At the PET-MAD-S 1.6 (machine-learned potential) level, Ca2BiBr (R-3m) shows a bulk modulus B_0 of 28 GPa.
At the MACE-MPA-0 (machine-learned potential) level, SrCaAgBi (F-43m) shows a bulk modulus B_0 of 30 GPa.
At the HSE06 level, NiZnGa (P42/mmc) shows a bulk modulus B_0 of 112 GPa.
According to PET-OMAD-S (machine-learned potential), MgAl2Se4 (P-42m) has a bulk modulus B_0 of 40 GPa.
According to PBEsol, YLu5WO12 (P1) has a bulk modulus B_0 of 159 GPa.
At the PBEsol level, BaFe2P2 (I4/mmm) shows a bulk modulus B_0 of 99 GPa.
According to PBEsol, LaPtGe2Si (I4mm) has a bulk modulus B_0 of 114 GPa.
Measurements on Ta (Im-3m) find a bulk modulus of 196.3 GPa. At the r²SCAN level, A15 Ta shows a bulk modulus B_0 of 206 GPa.
At the HSE03 level, CaAuMnSi2 (I-4m2) shows a bulk modulus B_0 of 85 GPa.
According to HSEsol, Fe2Co3Si (P-3m1) has a bulk modulus B_0 of 226 GPa.
According to PET-OMat-S (machine-learned potential), MgHgZnS3 (Pmm2) has a bulk modulus B_0 of 57 GPa.
At the PBEsol level, BaNaMg2In2 (P-3m1) shows a bulk modulus B_0 of 28 GPa.
According to PET-OMAD-S (machine-learned potential), CaPdTe (I4_1md) has a bulk modulus B_0 of 65 GPa.
At the PET-OMat-S (machine-learned potential) level, Li2BaSbP (I4mm) (remark: doubtful: the cell is unstable against strain in DFT) shows a bulk modulus B_0 of 35 GPa.
According to PET-OMat-S (machine-learned potential), Pd2Ag2Zn (I4/mmm) has a bulk modulus B_0 of 115 GPa.
At the PBEsol level, CsAuHgTe2 (Cmme) shows a bulk modulus B_0 of 16 GPa.
At the PBEsol level, IrSi2 (I4/mcm) shows a bulk modulus B_0 of 216 GPa.
At the MACE-MPA-0 (machine-learned potential) level, Gd2CoIr5Pt4 (Immm) shows a bulk modulus B_0 of 202 GPa.
At the PBEsol level, K6S2Se (I4/mmm) shows a bulk modulus B_0 of 19 GPa.
According to PET-MAD-S 1.6 (machine-learned potential), MgTiPdIn (F-43m) has a bulk modulus B_0 of 94 GPa.
According to PET-MAD-S 1.6+D3(BJ) (machine-learned potential), ordered Mg0.25Cd0.25Zn0.5Te (I-42m) has a bulk modulus B_0 of 44 GPa.
At the r²SCAN level, ZnY3N (Pm-3m) shows a bulk modulus B_0 of 87 GPa.
At the PBEsol level, LaBiO2Se (I4mm) shows a bulk modulus B_0 of 77 GPa.
At the PET-MAD-S 1.6 (machine-learned potential) level, ordered In0.75Ga0.25Sb (Pmm2) shows a bulk modulus B_0 of 44 GPa.